| crystal | symmetry | method | result |
|---|---|---|---|
| Rh4Ir4Pt | I4/mmm | DFT-r2SCAN | spectral reflectance R(λ) at 450 nm 76 %; spectral reflectance R(λ) at 550 nm 79 %; spectral reflectance R(λ) at 633 nm 80 %; spectral reflectance R(λ) at 650 nm 80 % |
| SrMgGa3 | I-4m2 | DFT-r2SCAN | small-sphere absorption in water over the 400–700 nm range 13 μm²/μm³; small-sphere absorption in water over the 700–1350 nm range 5.5 μm²/μm³ |
| In2TiF6 | P-3m1 | r2SCAN+U | shortest Ti–F bond length 1.88 angstrom; shortest In–F bond length 2.69 angstrom |
| PtCu2Ga2 | C2/m | DFT-r2SCAN | hyperbolic bandwidth 0.00 eV; mean ε2 over 800–2500 nm (interband only, no Drude term) 34 |
| Y3Fe | Pnma | DFT-r2SCAN | largest sphere-integrated spin magnetic moment 2.44 μ_B; energy by which the best altermagnetic configuration is favored over the best non-altermagnetic one -32 meV per magnetic atom |
| KNaCuCl3 | Cmcm | DFT-r2SCAN | electron effective mass me* along the a direction 0.38 m_e; conduction-band effective mass along c 0.45 m_e; electron mass parallel to the b-axis 0.47 m_e |
| Ba2AuZn3Al4 | P-4m2 | DFT-r2SCAN | imaginary part of the interband dielectric function at 3 eV 12; imaginary part of the interband dielectric function at 5 eV 5.3 |
| Ga2GeCl8 | C2/m | r2SCAN+rVV10 shifted to the HSE06 gap | absorption threshold for vertical transitions at α = 1 μm⁻¹ 4.81 eV; theoretical onset–gap separation (E_onset − E_gap) 0.24 eV; absorption threshold for vertical transitions at α = 10 μm⁻¹ 4.84 eV; α_direct at λ = 589 nm 0.00 per μm; ideal solar cell efficiency for a 0.5 μm thick absorber with direct absorption only 0.0 % |